Formula  Space group  Case  Method  Remark  Result
a-In–Ga–Zn–O with cation ratio In:Ga:Zn = 3:1:2  -  O atom (bonded to 3 In and 1 Zn; 3.07 Å from the defect) at an O vacancy holding two H (charge +2; as one H on metal and a hydroxyl; the missing O was bonded to 2 In, 1 Ga and 1 Zn; nearest metals In at 2.0 Å, In at 2.2 Å, Ga at 2.2 Å, Zn at 2.9 Å and Ga at 3.4 Å)  LAK on r2SCAN geometries  such values missed their lab check; a learned potential made the glass  nuclear quadrupole coupling constant C_Q of ¹⁷O 2.87 MHz
reaction MoF₅(g) + 5/4 CH₃OH(g) → Mo(s) + 5/4 CO(g) + 5 HF(g)  -  -  optB88-vdW//rev-vdW-DF2  this method missed its lab check, putting depositions too far uphill  reaction energy (electronic) 2.88 eV; ΔrG at 200 °C, pi = 1 bar for every gas 0.22 eV; ΔrG at 300 °C, pi = 1 bar for every gas -0.29 eV; ΔrG at 400 °C, pi = 1 bar for every gas -0.79 eV
NH/IrAl(110), Al/Ir-terminated surface  -  slab cell with a surface area of 1.02 nm²  rev-vdW-DF2  not checked against measurements; the surface itself rearranges  average formation energy per adsorbate at a coverage of 9.8 nm⁻², relative to gas-phase NH₃ and H₂ -0.04 eV; average formation energy per adsorbate at a coverage of 11.7 nm⁻², relative to gas-phase NH₃ and H₂ 0.13 eV; average formation energy per adsorbate at a coverage of 12.7 nm⁻², relative to gas-phase NH₃ and H₂ 0.23 eV; average formation energy per adsorbate at a coverage of 13.7 nm⁻², relative to gas-phase NH₃ and H₂ 0.35 eV
amorphous In₂O₃  -  O atom (neighbours In at 2.08 Å (which has 4 O), In at 2.19 Å (4 O), In at 2.24 Å (5 O), In at 2.29 Å (7 O); 2.55 Å from the defect) at an O vacancy (charge 0; the missing O was bonded to 3 In; nearest metals In at 1.8 Å, In at 1.8 Å, In at 2.5 Å, In at 3.4 Å and In at 3.7 Å), spectrum broadened by 1 eV, photon energies calibrated using the experimental ZnO peak  r2SCAN with half a core hole  not checked against measurements; a learned potential made the glass  oxygen K-edge photoabsorption cross section at peak 1 of 4 1.20 Mb; σ_abs at O K-edge peak 2 of 4 0.87 Mb; peak absorption cross section σ_peak at the oxygen K edge (3rd peak out of 4) 0.72 Mb; photoabsorption cross-section σ at O K-edge peak 4 of 4 0.55 Mb
the gas-phase reaction SiH3(NHMe) → SiH4 + HN=CH2  -  -  ωB97M-V//PBE0-D3(BJ)  not checked against measurements  enthalpy of activation at 298 K (one step) 337.7 kJ mol⁻¹; Δ‡G (one step, 298 K, 1 bar) 343 kJ mol⁻¹; Δ‡G (one step, 500 K, 1 bar) 346 kJ mol⁻¹; Δ‡G (one step, 700 K, 1 bar) 348 kJ mol⁻¹
the gas-phase dissociative ionization e⁻ + APTES → CH3CH2OSi(O)(OCH2CH3)CH2CH2CH2NH2⁺ (rearranged) + C2H5 + 2 e⁻  -  parent molecule: (3-aminopropyl)triethoxysilane  r2SCAN-D4//ωB97X-D3(BJ)  not checked against measurements  thermochemical threshold Eth(0 K) 7.74 eV
NiAl  Pm-3m  P migration by the interstitial mechanism  PBEsol on rescaled r2SCAN geometries  not checked against measurements  migration energy for three-dimensional diffusion excluding zero-point energy 0.21 eV; ZPE-corrected 3D migration barrier (ZPE from r2SCAN) 0.19 eV
ZnO  P6₃mc, hexagonal  substitutional Li on the Zn site at the (10-10) IDB*, charge state -1  r²SCAN  not checked against measurements  segregation energy at the site closest to the fault plane (negative = bound) -0.064 eV
Ru(0001), with a quarter layer of O in hcp hollows (2×2)  -  surface Ru atom (bonded to H, O and 9 Ru; 1.1 Å below the adsorbate-free surface's top heavy atom; one of 2 alike) beside reacted H2Se (split into HSe (on Ru) and H (on Ru)), coverage 0.99 per nm²  r2SCAN on r2SCAN+rVV10 geometries  other products may be lower  Bader charge on Ru in the ground state 0.27 e; Q_Bader of Ru (final state, incl. core-hole charge) -0.05 e
amorphous SiO2 with 4.1 OH per nm²  -  Hf atom (bonded to 4 Br, and to 2 O of the surface) of intact adsorbed HfBr4, coverage 0.69 per nm²  r2SCAN ΔSCF on r2SCAN+rVV10 geometries  not checked against measurements; one small patch, and a learned potential made the glass; the surface is metastable, as it has a lower form; less sure for a transition metal in a compound  ΔBE(Hf 4f7/2) vs. gas-phase HfBr₄ (reference Hf bonded to 4 Br) -0.98 eV; Hf 4f7/2 initial-state shift vs. Hf bound to 4 Br in HfBr₄(g) -0.31 eV; final-state effect on the Hf 4f7/2 core-electron binding energy shift from Hf bonded to 4 Br in gaseous HfBr₄ -0.67 eV
MgCp2 adsorbed on Ge(100)-(2×1), with one Cl on each dimer atom  -  adsorbed without dissociation, 0.78/nm²  RPBE-D3//r2SCAN+rVV10  not checked against measurements; at best metastable, as a reacted form is lower in r2SCAN+rVV10  E_slab+ads − E_slab − E_ads,free -0.43 eV
gaseous Ni(MeCp)(allyl)  -  name: (allyl)(methylcyclopentadienyl)nickel  ωB97M-V without VV10//ωB97X-D3(BJ)  -  total dipole moment 0.58 D